Simulation summary

compound	symmetry	case	method	remark	result
LaIr3Ge2	P6/mmm	geometry optimized at the r²SCAN level	LAK	-	ballistic conductance per unit area across the (0001) plane 0.717 ×10¹⁵ S/m²; ballistic conductance per unit area across the (10-10) plane 0.248 ×10¹⁵ S/m²; ballistic conductance per unit area across the (11-20) plane 0.250 ×10¹⁵ S/m²; ballistic conductance per unit area across the (10-11) plane 0.603 ×10¹⁵ S/m²
reaction TaH3(cyclo[CCHCHCHCH])(Cp)* → TaH3(Cp)* + cyclo[CCHCHCHCH]* on Si-terminated TaSi2(10-12)	-	-	r2SCAN+rVV10//rev-vdW-DF2	the same calculation in rev-vdW-DF2 missed its lab check; the barrier may be too low, as DFT didn't follow the whole path	Ea from the adsorbed reactant 0.58 eV
Pbcn-phase HfO2 with Cd substituting 3.12% of the cations, compensated by O vacancies at 1.56% of O sites	-	σ = 0, single SQS configuration, Hf31CdO63	r2SCAN+rVV10	not checked against measurements	E − E_Pca2_1 85.4 meV per formula unit
amorphous InGaZnO4 of low density (4.75 g/cm³)	-	O atom (bonded to 2 In, 1 Ga and 1 Zn; 3.12 Å from the defect) at interstitial H (charge +1; as a hydroxyl; nearest metals Zn at 2.5 Å, In at 2.6 Å, Ga at 2.6 Å, Zn at 2.6 Å and Zn at 2.8 Å)	LAK on r2SCAN geometries	such values missed their lab check; a learned potential made the glass; includes a lasting rearrangement of the glass	¹⁷O NMR quadrupolar coupling parameter C_Q 2.93 MHz
gaseous Te(SMe)2	-	name: bis(methanethiolato)tellurium	ωB97M-V//ωB97X-D3(BJ)	-	energy change of the cation on relaxation from the neutral geometry -0.36 eV
elementary step Ru(C2H4)Cl3* + * → RuCl3* + C2H4* on Ru(0001)	-	-	harmonic transition-state theory on optB88-vdW//rev-vdW-DF2	the same calculation in rev-vdW-DF2 missed its lab check on barriers; further bonds break past the saddle	log10(kf/s⁻¹) at 200 °C 7.5; log10(kf/s⁻¹) at 300 °C 8.5; log10(kf/s⁻¹) at 400 °C 9.2; log10(k_rev/s⁻¹) at 300 °C, per site at unit coverages 10.0
non-crystalline In–Ga–Zn oxide with [In]:[Ga]:[Zn] = 5:1:6	-	In atom (bonded to 5 O; to 6 O without the defect; 2.34 Å from the defect) at an O vacancy (charge +2; the missing O was bonded to 3 In; nearest metals In at 2.3 Å, In at 2.5 Å, In at 3.0 Å, In at 3.2 Å and In at 3.3 Å)	DFT (r2SCAN)	not checked against measurements; a learned potential made the glass; includes a lasting rearrangement of the glass; without the cell's charged background, about 0.2 eV higher per unit of positive charge; with the core hole its sign may differ	In 1s BE shift (initial state only) vs. mean In BE of the defect-free film 0.42 eV; initial-state In 1s core-level binding energy shift relative to the same atom in the defect-free structure 0.48 eV
substrate-free ZrO2 film 6 cation layers thick, cut parallel to the (001) plane of the monoclinic P21/c crystal	-	without adsorbed species	LDA on r2SCAN+rVV10 geometries	not checked against measurements	surface energy per unit area (mean of both faces) 1.8 J m-2; energy difference E − Em (m: bulk monoclinic P21/c phase) 513.7 meV per cation; magnitude of the vacuum-level offset between the two faces 0.00 eV
4H-SiC	-	point defect Ta_Si, 4H polytype, charge +1, on the Si site with 4 C at 1.88 to 1.89 Å, atom: C with 3 Si at 1.88 to 1.89 Å and 1 Ta at 2.02 Å, 2.0 Å from the defect	DFT (r2SCAN)	-	QTAIM atomic charge of C in the ground state -2.44 e; Δq_Bader(C) relative to the pristine bulk 0.29 e
tetragonal (P42/nmc) Hf0.5Zr0.5O2 with Mg on 3.12% of the cation sites and compensating vacancies on 1.56% of the O sites	-	clamped to the polar phase's (001) plane at +1% biaxial strain, in its own lowest orientation, one quasi-random Zr16Hf15MgO63 cell	r2SCAN+rVV10	the tetragonal cell is distorted, and is tetragonal only on average	effective coordination number of magnesium 4.5; average bond length of Mg 2.060 Å; effective coordination number of hafnium 6.3; average bond length of Hf 2.126 Å; effective coordination number of zirconium 6.3; average bond length of Zr 2.145 Å
EtOH adsorbed on bare NiSi(010), in the setting Pnma, whose b is the shortest axis	-	intact molecule, surface coverage 0.89 nm^-2	vdW-DF2	not checked against measurements; the thin slab distorts; the surface is metastable, as it has a lower form	adsorption energy (negative if bound) -0.62 eV
Si(001)-(2×1) surface terminated with hydrogen except at the reaction site	-	band of the bend of SiH bonded to Cl and two Si (the higher in wavenumber of 2 such; one mode per cell) at the reacting site before the step Cl* + H* → HCl(g) (with both atoms from the first of two neighbouring top atoms that aren't dimerised (SiH-Cl and GeH-H); each site atom also has an outer H), cell area 2.4 nm²	rev-vdW-DF2	not checked against measurements	infrared intensity per cell for polarization perpendicular to the surface 14 km/mol
Hf-substituted rutile TiO2 (1 Hf_Ti per 8-f.u. cell)	-	(110) film coherently strained to RuO2, space group Cm, axes of the ideal rutile cell with a ≤ b	PBEsol on r2SCAN+rVV10 geometries	not checked against measurements; for one orientation of the dopants; its symmetry isn't settled	average BEC of Ti along a 6.33 e; average Born effective charge of Ti along the b axis 6.33 e; mean Z*cc(Ti) 7.26 e; average BEC of Hf along a 6.11 e; average Born effective charge of Hf along the b axis 6.11 e; mean Z*cc(Hf) 6.91 e
free-standing (211) slab of antipolar orthorhombic (Pbca) HfO2 with 5 cation layers	-	hkl for a 10.0 × 5.2 × 5.0 Å cell, ε_biax = +1.5%, bare	LDA on r2SCAN+rVV10 geometries	not checked against measurements	surface energy per unit area (mean of both faces, relative to the equally strained crystal) 1.6 J m-2; total energy minus that of the strain-free bulk P21/c structure 528.6 meV per cation; relative energy of the identically strained bulk counterpart (unstrained monoclinic P21/c bulk taken as zero) 66.1 meV per cation; magnitude of the vacuum-level offset between the two faces 0.00 eV
α-cristobalite SiO2(101) surface with a single-silanol density of 4.9 nm⁻²	-	reaction O-SiH(NMe2)2* + O3 → O-SiH(NMe2)(NMeCH2-OOOH)* (oxidant's insertion; following O-H* + SiH(NMe2)3 → O-SiH(NMe2)2* + HNMe2; the grafted Si is bonded to one O of the surface), 1.63 nm² surface cell	r2SCAN+rVV10	-	ZPE contribution to the overall reaction energy, from the separated reactants to the product 0.13 eV
neutral F atom interacting with a neutral Tc atom in vacuum	-	lowest-lying state found, unrestricted orbitals	scalar-relativistic Hartree-Fock	unlike r2SCAN's	N↑ − N↓ at 0.6 Å separation 2; N↑ − N↓ at 0.7 Å separation 2; N↑ − N↓ at 1.6 Å separation 6
gas-phase reaction SeHBr → Se + HBr	-	-	ωB97M-V//PBE0-D3(BJ)	not checked against measurements; spin-contaminated; the products need a change of spin	ΔH‡_298K for a single step 203.6 kJ/mol; single-step Gibbs free energy barrier at 298 K and 1 bar 202 kJ/mol; single-step Gibbs free energy barrier at 500 K and 1 bar 201 kJ/mol; single-step Gibbs free energy barrier at 700 K and 1 bar 201 kJ/mol
gaseous Mn(allyl)2⁻	-	quintet, anion of: bis(allyl)manganese	ωB97X-D3(BJ)	a ground state's spin is unsure	Mn Hirshfeld charge 0.11 e; least positive Hirshfeld charge on one allyl ligand -0.57 e; most positive Hirshfeld charge on one allyl ligand -0.54 e; Hirshfeld ρs(Mn) 3.84; lowest Hirshfeld spin population on one allyl ligand 0.07; highest Hirshfeld spin population on one allyl ligand 0.1
gas-phase ion-pair dissociation e⁻ + GeFBr2 → GeFBr⁺ + Br⁻ + e⁻	-	-	ωB97M-V//ωB97X-D3(BJ)	not checked against measurements	thermochemical onset at 0 K 8.32 eV
1,3-dimethylimidazol-2-ylidene adsorbed on β-Si3N4(0001) with 6.0 F and 6.0 NH per nm²	-	intact molecule, surface coverage 0.67 nm^-2	r2SCAN+rVV10	-	E_def,surf 0.08 eV; molecular deformation energy on adsorption 0.03 eV; interaction energy (E_int) of the distorted fragments, adsorbate and surface -0.73 eV; nonlocal correlation contribution to the adsorption energy (dispersion) -0.32 eV
bare W(110) surface	-	reaction C6H6N* + H2 → aniline + H* at a full inhibitor layer of aniline (bound by aniline → C6H6N* + ½ H2; 2.0 per nm²), 1.48 nm² supercell	r2SCAN+rVV10	this method missed its lab check on layers' densities and losses	reaction energy before product desorption, relative to the separated reactants -1.12 eV; reaction energy to the fully separated products, referenced to the separated reactants 2.09 eV; ΔE, separated reactants → separated products, annealed surface 1.97 eV; reaction energy for desorption of the gaseous product 3.21 eV
dissociation of gaseous SiClBr⁺ into SiBr and Cl⁺	-	-	ωB97M-V//ωB97X-D3(BJ)	not checked against measurements	D(0 K) 8.03 eV
β-ZrF4 (100) surface	-	reaction Zr* + 4 F* + CH3OH(g) → Zr vacancy + ZrF3(OCH3)(g) + HF(g) at a top Zr atom (originally bonded to 6 F), 1.54 nm² surface cell	HSE06-D3(BJ)//r2SCAN+rVV10	r2SCAN+rVV10 missed its lab check on which materials etch	overall reaction energy per removed atom 3.42 eV
(0001)-oriented hexagonal La2O3 with a hydroxylated surface carrying 10.0 OH sites per nm²	-	C atom (in C2H5S; bonded to 3 H and C) of the adsorbed product of the step OH* + EtSH → SEt* + H2O, adsorbed at a surface density of 0.83 × 10¹⁴ per cm²	r2SCAN on r2SCAN+rVV10 geometries	one of several forms of this termination; the surface is metastable, as it has a lower form; the product may have lower forms; a little less sure, as it converged slowly	QTAIM charge of C in the presence of the core hole, including the hole's charge -1.07 e; Bader electrons gained by the adsorbate upon core-hole creation (overestimates the charge transfer) 0.12
Lu-doped monoclinic Hf0.5Zr0.5O2 (P21/c) with Lu on 6.25% of cation sites and charge-compensating vacancies on 1.56% of O sites	-	Hf15Zr15Lu2O63 SQS supercell, one configuration, matched to the polar phase's (001) plane at 0% biaxial strain, own lowest-energy orientation	r2SCAN+rVV10	not checked against measurements	short lattice constant of the pseudocubic cell 5.051 Å; middle pseudocubic lattice parameter 5.255 Å; long-axis lattice parameter of the pseudocubic cell 5.280 Å
the gas-phase dissociation IrCl2⁺ → IrCl + Cl⁺	-	-	ωB97M-V//ωB97X-D3(BJ)	not checked against measurements	D(0 K) 6.83 eV
gaseous [InI3]2	-	name: indium triiodide dimer	ωB97M-V without VV10//ωB97X-D3(BJ)	not checked against measurements	mean static electronic polarisability 42.2 Å3
gas-phase reaction SbCl2(hmds) → SbCl2 + hmds	-	hmds: bis(trimethylsilyl)amido	PBE0-D3(BJ)	not checked against measurements	bond dissociation energy at 298 K (as an enthalpy) 299.1 kJ/mol; entropy of reaction at 298 K and 1 bar 220 J/(mol K)
porous OSG (SiCOH) with CH3/Si = 2/3 (Si27C18O45H54 cell)	-	one HF molecule, most favorable site in one cell, center to nearest glass atom 2.65 Å before insertion, shortest contact after insertion 1.66 Å for H–O, no thermal motion	r2SCAN+rVV10	the glass is a bond-switching model	ω_harm of the guest (highest mode, fixed host) 3500 cm^-1; 2nd highest harmonic frequency from the guest-only partial Hessian 780 cm^-1; harmonic vibrational frequency of the guest's 3rd highest mode with the glass atoms frozen 700 cm^-1; 4th highest harmonic vibrational wavenumber of the guest in the rigid glass 180 cm^-1; 5th highest harmonic vibrational wavenumber of the guest in the rigid glass 50 cm^-1; 6th highest harmonic vibrational wavenumber of the guest in the rigid glass 30 cm^-1
near-interface O vacancy in Al2O3/4H-SiC(0001)	-	0.8 Å into the amorphous Al2O3 from interface 1, the Si face, (0001), of 4H-SiC against Al2O3, at a site bonded to 1 Al + 1 Si	DFT (r2SCAN)	one site in one model; includes a wider rearrangement of the stack; a lower structure may be missing; the same calculation in HSE06 missed its lab check	E(+2/0) − EV in terms of the 4H-SiC valence band edge 0.67 eV
bare (0001) surface of α-Al2O3	-	C atom (bonded to H, C and N; C-C 1.37 Å, C-N 1.37 Å) of intact adsorbed pyrrole, adsorbed at a surface density of 0.73 × 10¹⁴ per cm²	r2SCAN+rVV10	-	bond length d(C-H) 1.08 Å; perpendicular height above the outermost heavy atom of the adsorbate-free substrate 2.7 Å
neutral Te atom interacting with a neutral Os atom in vacuum	-	lowest-lying state found, unrestricted orbitals	scalar-relativistic r2SCAN	-	total spin squared ⟨S²⟩ at an interatomic distance of 1.5 Å 0.00; total spin squared ⟨S²⟩ at an interatomic distance of 1.6 Å 0.00; total spin squared ⟨S²⟩ at an interatomic distance of 1.8 Å 2.02; total spin squared ⟨S²⟩ at an interatomic distance of 2 Å 2.04; total spin squared ⟨S²⟩ at an interatomic distance of 2.2 Å 6.04